Calculated properties

SnSi3 (Imm2) (+1.6% uniaxial strain along [001]) was studied in GFN1-xTB (tight binding) (remark: without LO-TO splitting), where its highest optical phonon frequency at Γ equals 453 cm⁻¹.